First-principles data

Compound; Symmetry; Functional; Cell volume per atom [Å³/atom]
monoclinic Y2C2Te; C2/c, no. 15; r2SCAN; 20.2
triclinic K4ZnSi2O7; P-1, no. 2; r2SCAN; 16.7